{"formula": "the intermediate in the aqueous oxidation of the Si-As bond of SiH2(OH)-AsH2 (a cluster model of arsenic-doped silicon) by peracetic acid with HF", "case": "3 further explicit waters, etchant at 1 mol/L, its parts already together, multistep oxidation; at this point: adduct", "xc": "ωB97M-V/SMD//B3LYP-D4", "Si-As Wiberg bond order (bond to the leaving group)": 0.80, "IAO atomic charge at the Si centre [e]": 1.05, "charge of the departing As atom in the intrinsic atomic orbital basis [e]": -0.25}
{"formula": "atomic N overlayer on the Si-terminated (10-12) facet of NbSi2", "case": "4.9 N/nm²", "xc": "BEEF-vdW on rescaled rev-vdW-DF2 geometries", "remark": "the same calculation in rev-vdW-DF2 missed its lab check on pure metals", "layer adsorption energy per N atom, referenced to NH3(g) minus 3/2 H2(g), exothermic negative [eV]": -0.10}
{"formula": "theta-aluminum(III) oxide", "case": "F replacing O neighboring the O vacancy (F_O–V_O), charge 0, spin 1/2, on the O site with 3 Al at a mean 1.83 Å and the O site with 3 Al at a mean 1.79 Å, about C1 symmetry, nucleus: F with 3 Al at 1.92 to 2.14 Å, part of the defect, 2.14 Å from the atom with the most spin", "xc": "DFT-HSE06", "remark": "in a test radical the isotropic part was over 25% off the all-electron value", "principal fluorine-19 hyperfine coupling closest to zero [MHz]": 292, "¹⁹F principal hyperfine coupling constant (intermediate in magnitude) [MHz]": 294, "largest-magnitude principal value of the ¹⁹F hyperfine tensor [MHz]": 359, "core contribution to the ¹⁹F Fermi-contact hyperfine coupling [MHz]": -7.68}
{"formula": "amorphous Ga-Zn oxide (Ga:Zn = 1:2)", "case": "O atom (bonded to 1 Ga and 3 Zn; 3.38 Å from the defect) at an O vacancy (charge 0; the missing O was bonded to 1 Ga and 3 Zn; nearest metals Zn at 1.6 Å, Zn at 1.7 Å, Ga at 1.8 Å, Zn at 2.3 Å and Zn at 3.5 Å)", "xc": "HSE06 on r2SCAN geometries", "remark": "such values missed their lab check; a learned potential made the glass", "¹⁷O quadrupolar coupling constant C_Q [MHz]": -3.72}
{"formula": "single aluminum adatom at an A-type step, with its square microfacet, on Ag(111)", "xc": "DFT-PBEsol", "remark": "the adatom is metastable, as it's lower once it enters or rearranges the surface", "E(step foot) − E(terrace) [eV]": -0.782}
{"formula": "vitreous Al2SiO5", "case": "reaction Si-O + HCl → Si-Cl + H-O of one molecule with one Si-O bond, single site picked for low TS energy, d(Si–O) = 1.6 Å, attacked Si coordination 4 O, leaving O coordination 1 Si + 1 Al, ∠Si–O–Al = 115°", "xc": "PBE0-D3(BJ) on r2SCAN+rVV10 geometries", "remark": "the same calculation in r2SCAN+rVV10 missed its lab check on reaction energies; a learned potential made the glass; other bonds change too; the search is unsure in glasses with a metal; the molecule falls apart with no barrier; the attacked bond doesn't fully break", "ΔE_r with respect to the isolated gas molecule and the empty glass host (exothermic if < 0) [eV]": 0.34}
{"formula": "bare (111)-oriented palladium surface", "case": "F atom (in F2N; bonded to N; one of 2 alike) of reacted NF3 (split into F2N (on Pd) and F (on Pd)), surface coverage 0.95 nm⁻²", "xc": "PBEsol ΔSCF on r2SCAN+rVV10 geometries", "remark": "not checked against measurements; other products may be lower", "ΔBE(F 1s) vs. F bonded to N in NF3(g) (adsorbate-free surface work function Φ added) [eV]": -4.52}
{"formula": "transition structure for gas-phase ligand exchange, RhF6 + SiH3N(CH3)2 → Rh(N(CH3)2)F5 + SiH3F", "case": "quartet surface", "xc": "ωB97X-D3(BJ)", "forming Si–F bond length [angstrom]": 1.64, "MBO(Si···F) for the bond being formed": 0.88}
{"formula": "wurtzite beryllium monoxide", "sg": "#186", "case": "H in an interstitial position (H_i), total magnetization (μB): 0 for q = +1, 1 for q = 0, metastable minimum for q = +1", "xc": "DFT-HSE06", "remark": "one charge is never the lowest (negative U); such values missed their lab check", "E_rel (q = +1, from the q = 0 geometry) [eV]": 3.97}
{"formula": "CH3CCH3* → CH3CCH2* + H* on θ-CuAl2(101) (Al/Cu-terminated)", "xc": "harmonic transition-state theory on r2SCAN+rVV10//rev-vdW-DF2", "remark": "the same calculation in rev-vdW-DF2 missed its lab check on barriers", "base-10 logarithm of the forward reaction rate constant in s⁻¹ at 200 °C": 4.1, "base-10 logarithm of the forward reaction rate constant in s⁻¹ at 300 °C": 5.6, "base-10 logarithm of the forward reaction rate constant in s⁻¹ at 400 °C": 6.6, "log10 of the backward rate constant in site⁻¹ s⁻¹ at 300 °C and unit coverages": 2.1}
{"formula": "bulk solid phase of LaCl3", "sg": "P63/m", "case": "etch reaction LaCl3(s) + 3 CF3COOH(g) → La(CF3COO)3(g) + 3 HCl(g)", "xc": "ωB97M-V//r2SCAN+rVV10", "remark": "only r2SCAN+rVV10 has a lab check's verdict", "total reaction energy per atom removed [eV]": 3.18}
{"formula": "4H-carborundum", "case": "Cl replacing C neighboring N in an interstitial position (Cl_C–N_i), energetically preferred configuration in each charge state", "xc": "DFT-r2SCAN", "remark": "not checked against measurements", "lowest eigenvalue of the elastic dipole tensor in charge state 0 (positive for lattice expansion) [eV]": 10.6, "middle principal value of the elastic dipole tensor P_ij at q = 0 (positive = expands the crystal) [eV]": 10.6, "largest eigenvalue of the defect force-dipole tensor at charge 0 (positive when the defect expands the lattice) [eV]": 50.0}
{"formula": "trisilylamine adsorbed on aminated monoclinic HfO2(001), with 3.8 bridging NH2 and 3.8 bridging OH per nm²", "case": "associative (non-dissociative) adsorption at 0.95 nm⁻²", "xc": "r2SCAN+rVV10", "remark": "not checked against measurements; the surface is metastable, as it has a lower form", "electronic adsorption energy ΔE_ads, exothermic negative [eV]": -0.76}
{"formula": "O vacancy with added H near the interface of HfO2/SiO2 on Si(001) (model 2)", "case": "1.0 Å from the upper (001) face of Si, interface 1, into amorphous SiO2", "xc": "DFT-r2SCAN", "remark": "one site in one model; not checked against measurements", "dissociation energy for release of a free H atom, defect charge q = 0 in both initial and final states [eV]": 2.30, "hydrogen binding energy referenced to the free atom for a Fermi level at the silicon valence band edge (positive when bound) [eV]": 2.45, "binding energy relative to an isolated H atom with the Fermi level at Si midgap (positive = bound) [eV]": 2.30, "binding energy E_b with respect to a free H atom (E_F at the Si CBM, E_b > 0 if bound) [eV]": 2.30}
{"formula": "Al(EtCp)Cl2 adsorbed on Al/Ru-terminated RuAl(110)", "xc": "detailed balance with unit sticking on r2SCAN+rVV10//rev-vdW-DF2", "remark": "the same calculation in rev-vdW-DF2 missed its lab check on binding energies; an adsorbate's ring lies on the surface, and has nearly left its metal; the slab's lower magnetic state isn't used", "desorption rate constant at 200 °C, log10(k/s⁻¹)": -20.1, "desorption rate constant at 300 °C, log10(k/s⁻¹)": -13.2, "desorption rate constant at 400 °C, log10(k/s⁻¹)": -8.4}
{"formula": "pristine (10-10) facet of β-phase Si3N4", "case": "Cl atom (bonded to Si of the surface; one of 2 alike) of reacted AlCl3 (split into AlCl (on N) and 2 × Cl (on Si)), surface coverage 0.76 nm⁻²", "xc": "r2SCAN+rVV10", "remark": "other products may be lower", "length of the Cl-Si bond to the substrate [angstrom]": 2.03, "z − z(top heavy atom of the adsorbate-free surface) [angstrom]": 2.5}
{"formula": "reaction of Al(CH3)2Cl with CH3SH to form Al(CH3S)(CH3)2 and HCl in the gas phase", "xc": "PBE0-D3(BJ)//ωB97X-D3(BJ)", "Δ_rH(298 K) [kJ/mol]": 57.8}
{"formula": "amorphous ternary oxide containing gallium and zinc in a mole ratio of 5 to 1", "case": "H atom (of a hydroxyl; nearest O at 0.997 and 1.71 Å; its O has Ga at 1.86 Å (which has 5 O), Ga at 1.94 Å (5 O)) at interstitial H (charge +1; as a hydroxyl; nearest metals Ga at 2.3 Å, Ga at 2.3 Å, Ga at 2.5 Å, Ga at 3.3 Å and Ga at 3.3 Å)", "xc": "LAK on r2SCAN geometries", "remark": "such values missed their lab check, which had only other elements; a learned potential made the glass", "²H QCC (C_Q) [MHz]": 0.196, "η (EFG)": 0.20}
{"formula": "H-terminated Si(110) (one H per surface Si atom)", "case": "etch step (*Si)(*SiH)2Si(OCH3) + H2O(g) → (*Si)(*SiH)Si(OCH3)(OH) + *SiH2 (H2O breaking the Si-Si chain bond), lateral cell size: 1.25 nm²", "xc": "HSE06-D3(BJ)//r2SCAN+rVV10", "remark": "r2SCAN+rVV10 missed its lab check on barriers", "activation energy from the adsorbed state [eV]": 2.25, "ΔE_TS vs. isolated reactants [eV]": 2.05, "reverse barrier [eV]": 1.65, "effective barrier (largest energy rise from an earlier to a later state along the pathway) [eV]": 2.25}
{"formula": "the gas-phase dissociative ionization e⁻ + CoCp(CO)(thf) → Co(CO)(thf)⁺ + Cp + 2 e⁻", "case": "thf: tetrahydrofuran", "xc": "B2GP-PLYP-D3(BJ)//ωB97X-D3(BJ)", "remark": "not checked against measurements; the double hybrid and the other functionals disagree; a ground state's spin is unsure; spin-contaminated", "thermodynamic threshold energy at 0 K [eV]": 7.93}
{"formula": "CH3CH(CH3)OH* → CH3CH(CH2)OH* + H* on Ir(111) with 2.5 Me-amd per nm²", "case": "1.61 nm² cell, Me-amd: N,N'-dimethylacetamidinate", "xc": "rev-vdW-DF2", "C–H distance in the transition state, breaking bond [angstrom]": 1.48, "transition-state imaginary-mode wavenumber with immobile slab atoms, sign dropped [1/cm]": 913, "q_Bader(ads) at the TS [e]": -0.08, "zero-point energy correction to the forward activation energy [eV]": -0.16}
{"formula": "common salt", "sg": "#225", "case": "under uniaxial tension along [110], all other stress components relaxed", "xc": "DFT-r2SCAN", "remark": "past the first instability in r2SCAN", "lateral strain ε_lat normal to the plane containing the load axis and [001] at 28.7% longitudinal tensile strain [%]": -3.9, "lateral strain ε_lat normal to the plane containing the load axis and [001] at 30% longitudinal tensile strain [%]": -3.8, "lateral strain ε_lat normal to the plane containing the load axis and [001] at 32.5% longitudinal tensile strain [%]": -3.4, "lateral strain ε_lat normal to the plane containing the load axis and [001] at 35% longitudinal tensile strain [%]": -3.1, "lateral strain ε_lat normal to the plane containing the load axis and [001] at 37.5% longitudinal tensile strain [%]": -2.6}
{"formula": "hydrogen loss from adsorbed CH3CCH2 (CH3CCH2* → CH3CCH* + H*) on the Si/Ti-terminated C54-TiSi2(131) slab with bulk axes a < b < c", "xc": "harmonic transition-state theory on optB88-vdW//rev-vdW-DF2", "remark": "the same calculation in rev-vdW-DF2 missed its lab check on barriers", "base-10 logarithm of the forward reaction rate constant in s⁻¹ at 200 °C": 9.5, "base-10 logarithm of the forward reaction rate constant in s⁻¹ at 300 °C": 10.2, "base-10 logarithm of the forward reaction rate constant in s⁻¹ at 400 °C": 10.7, "log10 of the backward rate constant in site⁻¹ s⁻¹ at 300 °C and unit coverages": 8.2}
{"formula": "pre-reactive complex for the oxidative addition reaction RuCl4 + N2H4 → Ru(NH2)2Cl4 in the gas phase", "case": "S = 0", "xc": "ωB97X-D3(BJ)", "remark": "spin-contaminated", "sum of Hirshfeld charges on the atoms of the first reactant [e]": -0.22}
{"formula": "oxygen vacancy with incorporated nitrogen near the interface between amorphous SiO2 and the amorphous InGaZnO4 beneath it", "case": "3.3 Å from interface 1 on the amorphous InGaZnO4 side", "xc": "DFT-r2SCAN", "remark": "one site in one model; one charge is only metastable; the glass itself may hold the carrier; the passivant doesn't stay bonded at the defect; includes a wider rearrangement of the stack; an unsure charge correction; the same calculation in HSE06 missed its lab check", "Fermi level above the amorphous InGaZnO4 VBM at which charge states +5 and +4 have equal formation energy [eV]": 2.33}
{"formula": "[Ta(C6H5O)(OH)5]⁻ anion in water", "case": "octahedral, singlet, ligand bound by 1 phenolic O; ligand, in any protonation state: phenolate", "xc": "ωB97M-V/SMD//B3LYP-D4 with no outer waters", "energy of the highest occupied molecular orbital [eV]": -8.318, "lowest virtual orbital energy ε_L (possibly a diffuse state) [eV]": 0.855, "implicit-solvent free energy of solvation [kJ/mol]": -280.5, "dipole moment relative to the centre of mass [D]": 7.73}
{"formula": "bare Rh(111)", "case": "O atom (in C3NiO3; bonded to C; O-C 1.14 Å) of the adsorbed product of the step Ni(CO)4 → Ni(CO)3* + CO*, coverage 1.01 per nm²", "xc": "r2SCAN ΔSCF on r2SCAN+rVV10 geometries", "remark": "not checked against measurements; the product may have lower forms; a charge-transfer final state, so the main line may lie higher", "ΔBE(O 1s) vs. O bonded to C in Ni(CO)4(g) (adsorbate-free surface work function Φ added) [eV]": -2.57, "electronic relaxation part of the work-function-corrected oxygen 1s XPS shift vs. O attached to C in Ni(CO)4 vapour (Φ of the adsorbate-free surface added) [eV]": -2.40}
{"formula": "rutile GeO2 (P42/mnm) with H on 2.08% of the O sites (1.5×10²¹ cm⁻³)", "case": "periodic array of neutral dopants, at the undoped r2SCAN lattice, no spin-orbit coupling", "xc": "LAK on r2SCAN geometries", "remark": "not checked against measurements; one dopant per cell can't show mixed charge states", "number of conduction electrons per impurity atom": 1}
{"formula": "diffusion of the pair of substitutional Cl and a vacancy on Co sites along the coincidence interface of Si-terminated CoSi2(111) with β-Si3N4(0001)", "case": "4:1 coincidence cell, rotation angle 0°, Si3N4 strained by -1.2% and -1.2%", "xc": "DFT-r2SCAN", "remark": "this method missed its lab check; an idealized interface; depends on the coverage, as the cell is narrow", "segregation energy referenced to the identical defect in bulk CoSi2 (negative values favor segregation) [eV]": -1.38}
{"formula": "gas-phase reaction [AlMe2Et]2 → 2 AlMe2Et", "xc": "a collision-limit estimate on ωB97M(2)//PBE0-D3(BJ)", "remark": "not checked against measurements; at the collision or kT/h limit", "log10 k_∞ (s⁻¹), upper bound, 300 °C": 13.1}
{"formula": "reaction of MoCl2F2 with HF to form MoClF3 and HCl in the gas phase", "xc": "PBE0-D3(BJ)//ωB97X-D3(BJ)", "remark": "the same calculation in ωB97M-V missed its lab check on activation energies", "activation enthalpy ΔH‡ at 298 K for the triplet pathway from isolated reactants [kJ/mol]": 41.4}
{"formula": "monoclinic zirconium(IV) oxide", "case": "Ge replacing Zr neighboring N replacing O (Ge_Zr–N_O), charge 0, spin 1/2, on the O site with 3 Zr at a mean 2.09 Å, about C1 symmetry, nucleus: N with 1 Ge at 1.93 Å and 2 Zr at 2.25 to 2.28 Å, part of the defect and with the most spin", "xc": "DD-PBE0 on HSE06 geometries", "remark": "this charge is never the stable one", "¹⁴N isotropic hyperfine coupling constant [MHz]": 23.5, "nitrogen-14 anisotropic hyperfine parameter (A∥ − a)/2 [MHz]": 38.8, "¹⁴N NQCC [MHz]": 5.27, "N↑ − N↓ in the atom's Voronoi cell [electrons]": 0.893}